Simulation summary

Calculations on tetragonal IrRu8 (I4/mmm, tetragonal) with DFT (r2SCAN) yield an incompressibility of 339 GPa.
With DFT (PBEsol), we obtain for trigonal NaRhS2 (P-3m1, trigonal) an incompressibility of 74 GPa.
With DFT (PBEsol), we obtain for tetragonal Ba2Cd2AsSbF2 (P4mm, tetragonal) (at the lattice parameters of Ba2Zn2AsSbF2) an incompressibility of 68 GPa.
Calculations on Al3N2As (R32) with rVV10 yield an incompressibility of 39 GPa.
With PET-OMat-S (machine-learned potential), we obtain for tetragonal MnPd9Au2 (P4/mmm, tetragonal) an incompressibility of 150 GPa.
Calculations on monoclinic Sr2BiTaO6 (C2/m, monoclinic) with DFT (PBEsol) yield an incompressibility of 137 GPa.
With MACE-MPA-0 (machine-learned potential), we obtain for hexagonal UCuSb (P6_3/mmc, hexagonal) (remark: doubtful: the cell is unstable against strain in DFT) an incompressibility of 86 GPa.
Calculations on TaWIrPt5 (Amm2) (on the lattice of TaWIrCo5) with DFT (PBEsol) yield an incompressibility of 860 GPa.